DFT results

Task: estimate the PBE+D3(BJ) result for VMoS2Se2 [P-6m2] (at 1.5 GPa).
Answer: N(E) within ~0.2 eV of EF 0.263 states/eV per atom, spin polarization near EF -8.07 % and maximum spin magnetic moment on a single atom 0.757 μB

Task: estimate the PBEsol result for BaSrO2 [R-3m].
Answer: unit-cell edge length a 3.760 Å, unit cell dimension c 18.52 Å, volumetric mass density 5.645 g/cm^3, mean NN distance 2.637 Å, shortest Ba nearest-neighbour distance 2.721 Å and largest Ba–ligand distance in the first coordination shell 2.721 Å